DFT results

| crystal | case | functional | remark | result |
|---|---|---|---|---|
| alpha-cristobalite SiO2 (101) surface carrying 4.9 × 10¹⁴ single silanols/cm² | band of the bend of OH bonded to Mg and Si (mixed with the motion of the slab's own bonds; one mode per cell) at the reacting site after the step Mg-O-H* + Hf(NMe2)4 → Mg-O-Hf(NMe2)3* + HNMe2 (earlier: MgCp2 binds at O-H and loses Cp as CpH, then H2O replaces the grafted group's Cp with OH, releasing CpH), 1.6 nm² supercell | PBEsol | not checked against measurements; the product may have lower forms | infrared intensity (per cell, field normal to the surface) 43 km/mol |
| β-Si3N4(0001) with 6.0 NH2 and 6.0 NH per nm² | band of the rock of NH2 bonded to Hf and Si (mixed with the Si-N stretch of NH2 bonded to Hf and Si; one mode per cell) at the reacting site before the step N-HfCl(NH2)2* + NH3 → N-Hf(NH2)3* + HCl (earlier: HfCl4 binds at N-H and loses Cl as HCl, then NH3 replaces the grafted group's Cl with NH2, releasing HCl (twice)), 1.5 nm² cell | PBEsol | not checked against measurements; less sure, as it couples to atoms that were held | infrared intensity (per cell, field normal to the surface) 7.8 km/mol |
| H-terminated Si(110) (apart from the reaction site) | band of the bend of SiH bonded to three Si (4 modes per cell) beside the reacting site before the step SiH3Cl(g) → SiH3* + Cl* (at two bonded surface atoms (bare Si and bare Si)), 1.3 nm² supercell | PBEsol | not checked against measurements; rough, from few k-points | infrared intensity (per cell, summed over both in-plane directions) 1100 km/mol |
| hydroxylated monoclinic HfO2(-111) with terminal and bridging OH densities of 2.3 and 2.3 nm⁻² respectively | band of the rock of CH3 bonded to N (the 2nd highest in wavenumber of 3 such; one mode per cell) at the reacting site after the step O-H* + SiMe2(NMe2)2 → O-SiMe2(NMe2)* + HNMe2, 1.3 nm² supercell | PBEsol | not checked against measurements; the product may have lower forms | infrared intensity (per cell, field normal to the surface) 0.3 km/mol |